Simulation summary

phonons alone in PBEsol, at 300 K run on MgIr₂Al (#225) finished: electronic mean free path ℓ at room temperature = 47.4 nm